At the r2SCAN meta-GGA level, SrPt2Ge2 [P4/nmm] shows a density ρ of 10.51 g/cm3, a formation energy with respect to competing phases of 9 meV per atom, a cohesive energy (E_coh) of 5.03 eV atom⁻¹ and a density of states at the Fermi level of 0.42 per eV per atom. According to r²SCAN+rVV10, KSbTe₂ [R3̄m] has a density ρ of 4.91 g/cm3, a formation energy with respect to competing phases of -15 meV per atom and a cohesive energy (E_coh) of 2.78 eV atom⁻¹. At the DFT (PBEsol) level, InGe₃Si₆ [I4̄m2] shows a density ρ of 3.80 g/cm3 and a density of states at the Fermi level of 0.08 per eV per atom. At the rev-vdW-DF2 level, ilmenite-type ZnGeO₃ [R3̄] shows a density ρ of 6.12 g/cm3 and a formation energy with respect to competing phases of 16 meV per atom. According to DFT (PBEsol), MgPt₂In [Fm3̄m] has a density ρ of 13.36 g/cm3 and a density of states at the Fermi level of 0.39 per eV per atom. At the optB86b-vdW level, Cs3Au3Hg [P-62m] shows a density ρ of 6.71 g/cm3. According to r²SCAN+rVV10, KNbOBr₄ [C2] (spin-paired calculation) has a density ρ of 4.10 g/cm3 and a cohesive energy (E_coh) of 4.06 eV atom⁻¹. According to r2SCAN meta-GGA, Ti2CuAl5 [P4/mmm] has a density ρ of 4.09 g/cm3, a formation energy with respect to competing phases of -14 meV per atom, a cohesive energy (E_coh) of 4.34 eV atom⁻¹ and a density of states at the Fermi level of 0.33 per eV per atom. At the r2SCAN meta-GGA level, RbZn₄As₂P [P4/mmm] shows a density ρ of 5.05 g/cm3, a formation energy with respect to competing phases of -3 meV per atom and a cohesive energy (E_coh) of 2.37 eV atom⁻¹. According to optB86b-vdW, Li₄Bi₂Te [I4/mmm] has a density ρ of 5.71 g/cm3, a formation energy with respect to competing phases of 54 meV per atom and a density of states at the Fermi level of 0.20 per eV per atom. At the r2SCAN meta-GGA level, Ca₂CuPS [P6₃/mmc] shows a density ρ of 3.40 g/cm3, a formation energy with respect to competing phases of 6 meV per atom and a cohesive energy (E_coh) of 4.46 eV atom⁻¹. At the r2SCAN meta-GGA level, SrCdGe₂O₆ [C2/m] shows a density ρ of 5.29 g/cm3, a formation energy with respect to competing phases of 132 meV per atom and a cohesive energy (E_coh) of 4.72 eV atom⁻¹. At the r2SCAN meta-GGA level, NbFeP [Pnma] shows a density ρ of 7.91 g/cm3, a cohesive energy (E_coh) of 5.61 eV atom⁻¹ and a density of states at the Fermi level of 0.257 per eV per atom. According to r2SCAN meta-GGA, CaReB₄ [Cmmm] has a density ρ of 7.23 g/cm3, a cohesive energy (E_coh) of 6.17 eV atom⁻¹ and a density of states at the Fermi level of 0.115 per eV per atom. At the r2SCAN meta-GGA level, BaCdS₂ [Pnma] shows a density ρ of 4.77 g/cm3, a formation energy with respect to competing phases of 17 meV per atom and a cohesive energy (E_coh) of 3.87 eV atom⁻¹. According to r2SCAN meta-GGA, Pt₅AlP [P4/mmm] has a density ρ of 16.39 g/cm3, a formation energy with respect to competing phases of -31 meV per atom, a cohesive energy (E_coh) of 5.72 eV atom⁻¹ and a density of states at the Fermi level of 0.12 per eV per atom. According to r²SCAN+rVV10, Cs₂PdCl₆ [P3̄m1] has a density ρ of 3.80 g/cm3, a formation energy with respect to competing phases of 38 meV per atom and a cohesive energy (E_coh) of 3.04 eV atom⁻¹. According to r²SCAN+rVV10, Na₄WMo₃O₁₄ [Cmc2₁] has a density ρ of 4.25 g/cm3, a formation energy with respect to competing phases of 9 meV per atom and a cohesive energy (E_coh) of 5.47 eV atom⁻¹. According to HSE06+D3, InAlTe₂ [I4/mcm] has a density ρ of 5.86 g/cm3. At the r2SCAN meta-GGA level, InS [R-3m] shows a density ρ of 5.13 g/cm3, a formation energy with respect to competing phases of 107 meV per atom and a cohesive energy (E_coh) of 3.28 eV atom⁻¹. As measured, InS (orthorhombic, Pnnm) has a density of 5.2 g/cm³ (298 K). According to r²SCAN+rVV10, PbHg₂Br₃Cl₃ [R3] has a density ρ of 6.08 g/cm3, a formation energy with respect to competing phases of 62 meV per atom and a cohesive energy (E_coh) of 2.28 eV atom⁻¹. At the r²SCAN+rVV10 level, Zn₃Se₂Br₂ [P4̄m2] shows a density ρ of 4.87 g/cm3, a formation energy with respect to competing phases of 4 meV per atom and a cohesive energy (E_coh) of 2.82 eV atom⁻¹. According to r²SCAN+rVV10, ThBeSi [P6₃/mmc] has a density ρ of 7.86 g/cm3, a cohesive energy (E_coh) of 5.71 eV atom⁻¹ and a density of states at the Fermi level of 0.184 per eV per atom. At the r2SCAN meta-GGA level, ZrSb [P6₃/mmc] shows a density ρ of 6.92 g/cm3, a formation energy with respect to competing phases of 17 meV per atom, a cohesive energy (E_coh) of 4.91 eV atom⁻¹ and a density of states at the Fermi level of 0.65 per eV per atom.